Simulation summary

Compound; Symmetry; Case; Theory; Remark; ΔH_f [eV per atom]; observed
NiCu2; Cmcm; -; r2SCAN; -; 0.05; -
copper aluminium ditelluride; Pmn21; -; r2SCAN; -; -0.37; -
Cu4Ga2N; I41/amd; -; PBEsol; -; 0.16; -
NbWCo3; Cc; -; PET-OMat-S (machine-learned potential); -; -0.02; -
Cs6RbKAu4P4; Cm; -; LDA; doubtful: it includes the strain energy of another functional's geometry; -0.50; -
AgSmSe2; R-3m; -; r2SCAN; -; -1.26; -
TaGe; P63/mmc; -; HSE06; doubtful: it includes the strain energy of another functional's geometry; -0.17; -
MoPd2Cu; Fmmm; -; MACE-MPA-0 (machine-learned potential); -; 0.02; -
NbMn3Ga2C2; P3m1; FM state; SOGGA; doubtful: it includes the strain energy of another functional's geometry; -0.28; -
YbAu2; P6/mmm; -; PBEsol; -; -0.83; -
ScNbP2; P4/mmm; -; RPA@r2SCAN; -; -1.12; -
Ba2Pt2Au2BiAsSn2; Pm; -; MACE-MPA-0 (machine-learned potential); -; -0.70; -
Sc2Ni9Ga; P4/mmm; -; MACE-MPA-0 (machine-learned potential); -; -0.37; -
Pd3SeS5; R3; -; r2SCAN+D3(BJ); -; -0.31; -
Sr3Ga2O6; I4/mmm; -; LAK; doubtful: it includes the strain energy of another functional's geometry; -2.71; -
La2SbTe; Cmme; -; HSE06; -; -1.71; -
Sr3WS6; C2/m; -; WC; doubtful: it includes the strain energy of another functional's geometry; -1.34; -
C2N2O; Cmce; -; PBEsol; doubtful: it includes the strain energy of another functional's geometry; 0.52; -
TiPtS4; P2/m; -; rev-vdW-DF2; -; -0.90; -
SrLiAs; P63/mmc; -; LDA; doubtful: it includes the strain energy of another functional's geometry; -1.07; -
Hf2Cu2GeSiAs2; P-4m2; -; AM05; -; -0.60; -
Ba3Al2O6; I4/mmm; -; AM05; doubtful: it includes the strain energy of another functional's geometry; -2.70; Ba3Al2O6 (Pa-3): formation enthalpy -845.58 kcal/mol (298 K)
Zr3In2Ga; P4/mmm; -; r2SCAN; -; -0.49; -
Mg5Ag6Pb; Immm; -; PET-MAD-S 1.6 (machine-learned potential); -; -0.16; -